{"formula": "rutile SnO2", "sg": "P42/mnm", "case": "Ta on Sn's site next to Zn on Sn's site, charge 0, spin 1/2, about Cs symmetry, nucleus: Sn with 6 O at 2.00 to 2.17 Å, 2.17 Å from the atom with the most spin", "xc": "DD-PBE0 on HSE06 geometries", "remark": "the isotropic part lacks core polarization", "isotropic ¹¹⁹Sn hyperfine coupling constant A_iso [MHz]": 116, "axial component b of the tin-119 hyperfine tensor (A∥ = A_iso + 2b) [MHz]": 6.18}
{"formula": "monoclinic hafnium dioxide", "sg": "P2_1/c", "case": "(Sn_Hf–Lu_Hf) defect complex, charge +1, spin 1, about C1 symmetry, nucleus: Sn with 6 O at 2.00 to 2.14 Å, part of the defect, 4.49 Å from the atom with the most spin", "xc": "HSE06", "remark": "the isotropic part lacks core polarization", "isotropic ¹¹⁹Sn hyperfine coupling constant A_iso [MHz]": 55.0, "axial component b of the tin-119 hyperfine tensor (A∥ = A_iso + 2b) [MHz]": 3.25}
{"formula": "diamond-cubic germanium", "case": "(H_i–Sn_Ge) defect complex, at the measured lattice, charge 0, spin 1/2, about C3v symmetry, nucleus: Sn with 4 Ge at 2.60 to 2.84 Å, part of the defect and with the most spin", "xc": "PBEsol on HSE06 geometries", "remark": "this charge is never the stable one; not a gapped ground state in this method; sensitive to the k-mesh; rough, as it's sensitive to the k-mesh; the isotropic part lacks core polarization", "isotropic ¹¹⁹Sn hyperfine coupling constant A_iso [MHz]": -701, "axial component b of the tin-119 hyperfine tensor (A∥ = A_iso + 2b) [MHz]": -67.2}